{"formula": "bare molybdenum(110)", "case": "reaction Mo(cht)(CO)3 → Mo(cht)(CO)2* + CO* (Mo(cht)(CO)3 = tricarbonyl(cycloheptatriene)molybdenum) at a full inhibitor layer of butanal (bound by butanal → C4H7O* + ½ H2; 5.9 per nm²), 1.54 nm² supercell", "xc": "r²SCAN+rVV10", "remark": "not checked against measurements; from a constrained structure, not a true saddle", "saddle-point energy relative to the isolated reactants [eV]": 4.19, "reaction barrier from the adsorbed state [eV]": 4.78, "transition-state destabilization by the inhibitor (positive if raised), inhibited minus uninhibited surface at their respective best sites [eV]": 9.79}